Calculated properties

Crystal; Space group; Case; Functional; Remark; Result
AlClI(ads) on Al3Ti(110) with Al termination; -; -; optB88-vdW//rev-vdW-DF2; the same calculation in rev-vdW-DF2 missed its lab check; formation energy (reference phases: Al(s), HCl(g), HI(g), H2(g)) -3.67 eV
elementary step CHCCHCHCC* + O* → CCCHCHCC* + OH* on Mo(111); -; -; harmonic transition-state theory on rev-vdW-DF2; this method missed its lab check on barriers; "log10 of the forward rate constant in s⁻¹ at 200 °C, per site at unit coverages 0.3; log10 of the forward rate constant in s⁻¹ at 300 °C, per site at unit coverages 2.5; log10 of the forward rate constant in s⁻¹ at 400 °C, per site at unit coverages 4.1; base-10 logarithm of the per-site reverse rate constant in s⁻¹ at 300 °C and unit coverages 5.6"
ordered In0.125Al0.875N; Cm; point defect Cd_In, ordered alloy; DD-RSH-CAM; "a lower state may be missing; a further charge may be stable; this method missed its lab check"; "most positive thermodynamically stable charge state 2 e; minimum stable charge state -1 e"
aqueous wet-etch step in which two HF together break the Si-O bond of the SiO2 model Si(OH)F2-OSiH3; -; associative reaction path, 1 M etchant as a preformed complex, 3 added explicit waters; DLPNO-CCSD(T)/CBS//B3LYP-D4 plus ωB97M-V/SMD solvation; "this method missed its lab check; a structure keeps a stray imaginary mode"; relative free energy ΔG of the adduct INT3 at 25 °C with the separated reactants as reference 16.7 kJ/mol
C54-TiSi2; -; r2SCAN-relaxed structure, a < b < c; HSE06 + Boltzmann transport with a constant relaxation time; "the same calculation in r2SCAN missed its lab check on Hall coefficients for a constant mean free path; the mean Hall coefficient's sign depends on the scattering that is assumed"; "low-field Hall coefficient R0 for H ∥ a at T = 295 K 0.027 ×10⁻¹⁰ m³/C; weak-field ordinary Hall coefficient at 295 K with the magnetic field along the b axis -1.36 ×10⁻¹⁰ m³/C; low-field ordinary RH (295 K, H ∥ c) -0.773 ×10⁻¹⁰ m³/C; low-field ordinary Hall constant at 295 K, averaged over field directions (positive if hole-like) -0.701 ×10⁻¹⁰ m³/C"
SiO2; P3_121; alpha-quartz form, loaded perpendicular to (11-20), transverse cell dimensions held constant; r2SCAN; not checked against measurements; "σ_ideal (uniaxial strain, first true-stress peak) 43.5 GPa; critical engineering strain εc at peak tensile stress 30 %; theoretical strength as a fraction of the constrained modulus 0.510"
gas-phase dissociative ionization e⁻ + SiF(OMe) → Si(OMe)⁺ + F + 2 e⁻; -; -; r²SCAN-D4//ωB97X-D3(BJ); not checked against measurements; minimum energy thermochemically required for the reaction at 0 K 12.79 eV
clean GaAs(110) surface; -; "surface Ga atom (bonded to 3 As, and to Cl of the adsorbate; 0.3 Å below the adsorbate-free surface's top heavy atom) beside reacted HCl (split into Cl (on Ga) and H (on As)), θ = 0.74 nm⁻²"; PBEsol ΔSCF on r²SCAN+rVV10 geometries; "its lab check passed, but had no case like this; other products may be lower"; EB(Ga 2p3/2) − EB(substrate Ga 2p3/2) -0.23 eV
H2S on hydroxylated wurtzite ZnO(0001) (5.6 bridging OH/nm²); -; molecular adsorption, coverage 0.92 nm⁻²; r²SCAN+rVV10; "the slab has an unscreened polarization field; at best metastable, as a reacted form is lower in r2SCAN+rVV10; a bond of the surface opens"; "surface distortion energy 0.58 eV; E_def(adsorbate) 0.01 eV; adsorbate-surface interaction energy E_int at the adsorbed geometry -1.08 eV; nonlocal vdW term of the adsorption energy -0.17 eV; ΔZPE of adsorption 0.08 eV; highest normal-mode wavenumber of the adsorbate in the harmonic approximation 2647 cm⁻¹"
the gas-phase reaction cyclo[CH2CH2CH2CHCH] → cyclo[CH2CH2CHCHCH] + H; -; -; PBE0-D3(BJ); not checked against measurements; "enthalpy of reaction at 298 K 331.0 kJ/mol; ΔS_rxn (298 K, 1 bar) 116 J/(mol K)"
HfCl4/H/Si0.5Ge0.5(100)-(2×1) with 1 ML H, i.e. one H per surface dimer atom; -; molecular adsorption, coverage 0.82 nm⁻²; RPBE-D3//r²SCAN+rVV10; "not checked against measurements; one random arrangement of the alloy"; E_slab+ads − E_slab − E_ads,free -0.48 eV
gaseous Mo(CO)5(PF3); -; name: pentacarbonyl(trifluorophosphine)molybdenum; binary-encounter-Bethe (BEB) theory on Hartree-Fock orbitals with an ωB97M-V threshold; "not checked against measurements; its ionization threshold is unsure; Hartree-Fock's electronic state may differ from DFT's"; "total electron ionization (EI) cross-section maximum 21.9 Å²; electron energy at the ionization cross section maximum 98 eV"
Mg at the coincidence interface of Cu(111) with Ti-terminated TiN(111); -; one solute atom per 0.66 nm², matched at 4:3 surface cells, rotated by 30°, TiN strained by -2.4% and -2.4%; r2SCAN; "not checked against measurements; an idealized interface, with no sites tried inside the TiN"; segregation energy at the preferred site with respect to the substitutional position in bulk Cu (negative = exothermic) -0.01 eV
(11-22)[1-100] symmetric tilt grain boundary of hcp Zr; -; -; r2SCAN; a lower structure may exist; nearest-neighbour Zr–Zr spacing (minimum) 3.03 Å
amorphous In-Ga oxide (In:Ga = 1:1); -; "In atom (bonded to 7 O; 3.89 Å from the defect) at interstitial H (charge -1; as H on metal; nearest metals Ga at 1.7 Å, In at 2.0 Å, In at 2.7 Å, Ga at 3.0 Å and In at 3.6 Å)"; HSE06 on r²SCAN geometries; "such values missed their lab check, which had only other elements; a learned potential made the glass; usually not the lowest form at this charge"; indium-115 quadrupolar coupling C_Q -368 MHz
Mn at the coincidence interface of Ru(0001) with Si-terminated 3C-SiC(111); -; substituting on the most compressed Ru site, one solute atom per 0.76 nm², matched at 4:3 surface cells, rotated by 30°, SiC strained by 1.4% and 1.4%; r2SCAN; "not checked against measurements; an idealized interface, with no sites tried inside the SiC"; segregation energy relative to a substitutional site in bulk Ru (negative = favorable segregation) -0.02 eV